Simulation summary

Ta2VMoC2 in P3m1 by BLYP -> average DOS within approximately ±0.4 eV of the Fermi level 0.449 states/eV per atom
Cu4 P2 Sc1 in P4₂/mnm, tetragonal, neutral point defect V_P, 28 atoms/cell by GAM -> average DOS within approximately ±0.4 eV of the Fermi level 0.329 states/eV per atom